Simulation summary

formula	method	remark	thermodynamic threshold (T = 0 K) [eV]
NiPr₂⁻ formation from InCl₂(NiPr₂) by gas-phase DEA with loss of neutral InCl₂	B2GP-PLYP-D3(BJ)//ωB97X-D3(BJ)	not checked against measurements	1.77
gas-phase dissociative ionization e⁻ + GeMe2(OMe) → GeMe(OMe)⁺ + CH3 + 2 e⁻	B2GP-PLYP-D3(BJ)//ωB97X-D3(BJ)	not checked against measurements	9.67
gas-phase ion-pair formation e⁻ + HfCpBr2 → HfCpBr⁺ + Br⁻ + e⁻	B2GP-PLYP-D3(BJ)//ωB97X-D3(BJ)	not checked against measurements	7.86
gas-phase electron-impact dissociative ionization MoBr(CO) + e⁻ → Br⁺ + Mo(CO) + 2e⁻	PBE0-D3(BJ)//ωB97X-D3(BJ)	not checked against measurements	15.92